Simulation summary

Task: estimate the PBEsol result for Rb4IBr3F4 in Amm2.
Answer: mean electronic relative permittivity 2.916 and long-wavelength refractive index (mean over directions) 1.708

Q: What does DD-r²SCANH give for SnBaTeO$_{6}$ in P$\bar{6}$c2, #188?
A: The computed band gap is 6.08 eV.

Task: estimate the PET-OMat-S (machine-learned potential) result for HfCoNiSi2 in I-4m2.
Answer: shear modulus (Hill average) 81.22 GPa, Young's modulus (Hill average) 211.6 GPa, elastic constant C11 252.8 GPa, elastic constant C12 124.3 GPa, elastic constant C13 146.1 GPa and elastic constant C33 275.7 GPa

Q: What does SevenNet-l3i5+D3(BJ) (machine-learned potential) give for Rb3KS2 in P-4m2?
A: The volume is 37.2 Å³/atom.

Q: What does BEEF-vdW give for hcp aluminum in P6$_{3}$/mmc, #194?
A: The resistivity times mean free path, ρλ (in the basal plane) is 4.992 10⁻¹⁶ Ω m², the resistivity times mean free path, ρλ (along c) is 4.460 10⁻¹⁶ Ω m² and the energy relative to the fcc structure is 38.62 meV/atom.

Q: What does HSE06 give for ordered BaTeSe$_{0.5}$S$_{0.5}$ in P1, #1 (+2.4% biaxial strain in the (001) plane, other dimensions held)?
A: The computed band gap is 1.45 eV.

Q: What does PBEsol give for BaGeAs2O8 in C2/m (-3% biaxial strain in the (001) plane) (remark: without LO-TO splitting)?
A: The highest zone-center phonon is 914 cm-1.

Task: estimate the PBEsol result for ScBN$_{2}$ in P2/m, #10.
Answer: density of states within about 0.4 eV of the Fermi level 0.119 states/eV per atom

Q: What does MACE-MPA-0 (machine-learned potential) give for TaZr$_{2}$SiC$_{4}$ in P3m1, #156 (+1.5% biaxial strain in the (11-20) plane) (remark: without LO-TO splitting)?
A: The highest zone-center phonon is 633 cm-1.

Task: estimate the PBEsol result for Ca$_{5}$B$_{3}$O$_{9}$F in Cm, #8 (+1.5% uniaxial strain along [010]) (remark: without LO-TO splitting).
Answer: highest zone-center phonon 1319 cm-1

Task: estimate the HSE06 result for BiLaLi$_{2}$Te$_{4}$ in P2/m, #10.
Answer: mean distance from the La site to its 6 nearest neighbours 3.211 Å

Q: What does LDA (VWN) give for ordered Zr$_{2}$Si$_{0.5}$Ge$_{0.5}$ in I422, #97?
A: The computed band gap is 0.00 eV.

Q: What does r²SCAN give for Ge3Sn2S3Se2 in R3m (at 2 GPa)?
A: The volume is 22.6 Å³/atom.

Q: What does PBEsol give for NaCd2InSe3S in Cm (remark: doubtful)?
A: The static dielectric constant is 9.6.

Q: What does TM give for MoZr$_{3}$Hf$_{2}$N$_{6}$ in P$\bar{6}$2m, #189?
A: The formation energy is -1.60 eV/atom.

Q: What does TM give for In$_{2}$HfY$_{2}$ in Immm, #71 (remark: doubtful: it includes the strain energy of another functional's geometry)?
A: The formation energy is -0.28 eV/atom.

Q: What does MS2 give for SnCu$_{3}$Ca$_{2}$ in R$\bar{3}$m, #166?
A: The density of states within about 0.2 eV of the Fermi level is 0.441 states/eV per atom.

Q: What does vdW-DF3-opt2 give for hexagonal lanthanum oxide (+3.6% shear strain between [0001] and [11-20])?
A: The energy relative to the unstrained cell is 4.251 meV/atom and the shear stress is 2.311 GPa.

Task: estimate the PBEsol+DMFT result for TiSiC$_{2}$ in P6$_{3}$mc, #186 (at 5 GPa).
Answer: computed band gap 1.06 eV

Q: What does r²SCAN+D3(BJ) give for ordered SbSeBr$_{0.25}$Cl$_{0.75}$ in P3m1, #156?
A: The lattice constant a is 7.982 Å, the lattice constant c is 6.228 Å, the density is 4.780 g/cm³, the mean distance to the nearest neighbour is 2.797 Å, the shortest distance from Sb to its first shell of neighbours is 2.735 Å and the longest distance from Sb to its first shell of neighbours is 3.018 Å.

Task: estimate the optB86b-vdW result for Zn$_{2}$CuSc in Fm$\bar{3}$m, #225 (remark: doubtful: it includes the strain energy of another functional's geometry).
Answer: formation energy -0.28 eV/atom

Q: What does PBEsol give for Mo$_{2}$ZrSiC$_{4}$ in P3m1, #156 (-0.5% biaxial strain in the (10-10) plane)?
A: The volume is 12.6 Å³/atom.

Q: What does MACE-MPA-0 (machine-learned potential) give for ZrHfCGe in P$\bar{6}$m2, #187?
A: The volume is 16.2 Å³/atom.

Q: What does MACE-MPA-0 (machine-learned potential) give for Ta2GaC MAX phase in P63/mmc (-1.2% uniaxial strain along [1-100])?
A: The lowest optical phonon at the zone centre (negative if imaginary) is 59.31 cm⁻¹.